compound & space group & system & method & remark & result \\
\hline
MgAuCu2 & I4/mmm & - & WC & - & N(E) within ~0.4 eV of E$_F$ 0.300 states/eV per atom \\
wurtzite-derived Zn$_2$PN$_3$ & - & substitutional selenium impurity at the nitrogen site (next to 1 P), 1 of 18 replaced & r²SCAN & - & substitutional energy 4.06 eV \\
Ba$_3$PAs & Cmmm & substitutional tin impurity at the arsenic site (4-fold site), 1 of 6 replaced & r2SCAN+D3(BJ)-ATM & - & substitutional energy 1.68 eV \\
TeSO$_4$ & Ima2 & - & r²SCAN & - & CBM effective mass 0.64 m_e \\
ordered Sn$_{0.25}$Si$_{0.75}$ & P1 & - & r²SCAN & - & lattice parameter a 4.038 Å; b lattice parameter 6.989 Å; lattice constant c 7.027 Å \\
ZnHfN2 & R-3m & (11-20) surface, 13.2 Å film & r²SCAN & - & mean distance to the closest neighbouring atom 1.881 Å; film thickness t from the outermost nuclear positions 11.81 Å; shortest nearest-neighbor distance 1.806 Å \\
Ti2RuAl3 & P63/mmc & (10-10) surface, 4.4 Å film & HSE & - & N(E) within ~0.2 eV of E$_F$ 0.767 states/eV per atom \\
CsVSe2 & C2/c & (001) surface, 5.3 Å film & r²SCAN & - & calculated electronic band gap 0.94 eV \\
Ga$_5$AlN$_3$Sb$_3$(010) slab & Cm & slab thickness = 5.6 Å & r2SCAN+D3(BJ)+SOC & - & VBM depth below vacuum 5.10 eV \\
K$_2$H$_2$VOF$_5$ & C2/c & neutral oxygen vacancy, 44-atom simulation cell & r2SCAN+D3(BJ) & - & calculated electronic gap between occupied and empty levels 0.721 eV \\
ordered NiSe$_{0.5}$S$_{1.5}$ & - & ultrathin sheet & HSEsol & - & VBM depth below vacuum 5.78 eV \\
ZrNi$_3$Ge$_2$ & P6$_3$/mmc & neutral zirconium vacancy, 36-atom simulation cell & MGGAC & - & N(E) within ~0.4 eV of E$_F$ 0.595 states/eV per atom \\
Mg3Pd2AuGa3 & P-62m & neutral Ga vacancy, 27-atom cell, from the pure elements & r2SCAN+SOC & doubtful: it includes the strain energy of another functional's geometry & E$_{form}$ 1.11 eV \\
ScNbCo$_2$Sb$_2$(100) slab & Pmn2$_1$ & slab thickness = 10.5 Å & PBEsol+DMFT & - & largest paramagnetic-state d-shell local moment at long times 0.159 Bohr magnetons; largest instantaneous d-shell magnetic moment 1.748 Bohr magnetons \\
Zr$_3$SnN & Cmcm & substitutional germanium impurity at the tin site, 1 of 6 replaced & r²SCAN & - & substitutional energy -0.54 eV \\
ordered Mg$_{0.75}$Zn$_{0.25}$Se & I-42m & - & HSE12s & - & calculated electronic band gap 3.41 eV \\